Computed values

## BaNi2AsP (space group I4mm)
GGA-PBEsol results
D(E) averaged from about 0.2 eV below to about 0.2 eV above EF: 0.752 states/eV per atom

## W3GeSi5 (space group Fmm2), In substituting for Si (next to 3 Ge, 2 Si and 5 W), 1 in 15
r2SCAN meta-GGA results
remark: doubtful: it includes the strain energy of another functional's geometry
energy of substitution: 2.21 eV

## Sr2F3Cl (space group R3m, No. 160)
GGA-PBE results
remark: without LO-TO splitting
highest Γ-point phonon frequency: 313 cm-1

## gallium nitride, (10-10)-oriented surface, 11.0 Å film
GGA-PBEsol results
mean distance to the closest neighbouring atom: 1.892 Å
film thickness measured between the outermost atomic centers: 9.148 Å
shortest interatomic distance d_min: 1.812 Å